CdAl2SeTe3 [P1, no. 1], in the unit cell of ZnAl2SeTe3 by MACE-MPA-0 (machine-learned potential) (remark: without LO-TO splitting) -> ω_max(Γ) 344 cm^-1
α-quartz GeO2 [P3121, no. 152], +2.25% shear, axes [1-100] and [11-20] by r2SCAN -> mean distance to the closest neighbouring atom 1.742 Å, shortest bond length from Ge to its first coordination sphere 1.741 Å, distance from germanium to the furthest atom in its first coordination sphere 1.749 Å